First-principles data

We ran transition-state theory with Eckart tunneling on r2SCAN-D4//ωB97X-D3(BJ) on the gas-phase abstraction SiH(CH3)3 + O → Si(CH3)3 + OH (remark: a lower saddle may exist) and found that its log10 k at 100 °C (high-pressure limit, k in cm³ molecule⁻¹ s⁻¹) is -9.2, its log10 k at 200 °C (high-pressure limit, k in cm³ molecule⁻¹ s⁻¹) is -9.2, its log10 k at 300 °C (high-pressure limit, k in cm³ molecule⁻¹ s⁻¹) is -9.2 and its log10 k at 400 °C (high-pressure limit, k in cm³ molecule⁻¹ s⁻¹) is -9.2.
When the reaction Si-C + NH3 → Si-NH2 + H-C of one molecule with one Si-C bond in a-SiOCN (11 at.% H, Si40O40N18C10H14 supercell) (at one 1.89 Å bond picked for a low transition state, with the attacked Si bonded to 2 O, 1 N and 1 C, and the leaving C to 2 H and 2 Si at angles of 101°, 111° and 118° to the bond, with the molecule beside it, before it reacts) is calculated with r2SCAN+rVV10 (remark: the glass is a bond-switching model), the separation between the Si under attack and the departing C is 1.89 Å, the distance from the molecule-derived N to the attacked Si site is 4.48 Å, the distance d(N–H) between the molecule's N and the H being transferred is 1.02 Å and the distance between the leaving-group carbon and the transferring hydrogen is 2.98 Å.
We ran RPBE on r2SCAN geometries on a molybdenum atom occupying an aluminum lattice site in tetragonal CuAl2 in I4/mcm (remark: not checked against measurements) and found that its Mo impurity formation energy, referenced to bulk Mo and bulk Al is 0.85 eV.
When the reaction Si2H6* → SiH3SiH2* + H* on Ir(111) precovered with 7.8 Si per nm² (1.03 nm² cell) is calculated with harmonic transition-state theory on rev-vdW-DF2 (remark: this method missed its lab check on clean surfaces' barriers), the log10 k_f(200 °C) in s⁻¹ is 9.1, the log10 k_f(300 °C) in s⁻¹ is 9.5, the log10 k_f(400 °C) in s⁻¹ is 9.8, the log₁₀(k_−1/s⁻¹), reverse step, per site with θ = 1 for each reacting adsorbate, T = 300 °C is 1.2 and the log₁₀ of the surface reaction probability per collision from the gas phase at 300 °C is -2.5.
When the transition state in the aqueous oxidation of the Ge-Ge bond of GeH(GeH3)2-GeH3 (a cluster model of germanium) by H2O2 (3 further explicit waters, etchant at 1 mol/L, one-step oxidation; at this point: 2 Ge-O bonds form, Ge-Ge breaks, O-O breaks and 4 H transfers) is calculated with ωB97M-V/SMD//B3LYP-D4 (remark: probably too high, as this functional overestimates saddles with a long O-O bond), the bond order (Wiberg) of the Ge–Ge linkage to the departing fragment is 0.65, the intrinsic atomic orbital (IAO) charge on the Ge center is 0.14 e, the q_IAO(leaving Ge) is 0.41 e and the Ge-O Wiberg bond order (forming bond) is 0.25.
When interstitial H next to interstitial O in InGaZnO4 in P2/m (Ga and Zn ordered in rows, charge 0, spin 1/2, about C1 symmetry, nucleus: In with 6 O at 2.16 to 2.24 Å, 5.07 Å from the atom with the most spin) is calculated with DD-PBE0 on HSE06 geometries (remark: this charge is never the stable one; the isotropic part lacks core polarization), the indium-115 isotropic HFC constant is -5.41 MHz and the axial hyperfine parameter b for indium-115 (with A∥ = a + 2b) is -0.10 MHz.
When MnP-type PdGe in Pnma (r2SCAN-relaxed structure, b < a < c) is calculated with DFT (PBEsol), the average carrier speed at the Fermi level is 7.71 ×10⁵ m/s.
We ran HSE06 hybrid DFT on oxygen vacancy near the a-Al2O3/a-InGa3Zn2O8 interface (d = 0.7 Å from interface 1 into a-Al2O3, local coordination 3 × Al) (remark: one site in one model) and found that its M_tot (spin) for charge state +1 is 1 Bohr magnetons, its d(Al–Al), shortest across the vacancy in the +1 charge state is 2.98 Å and its Hirshfeld spin moment of the Al atom carrying the most spin, charge state +1 is 0.31 Bohr magnetons.